Al$_{0.67}$Sc$_{0.33}$N (wurtzite), Mg content 8.33% and Hf content 8.33% of cation sites, fully relaxed Al$_{24}$Sc$_{16}$Hf$_4$Mg$_4$N$_{48}$ supercell, one special quasi-random structure / r2SCAN+rVV10 (remark: not checked against measurements) / lattice constant a 3.354 Å / lattice constant c 4.918 Å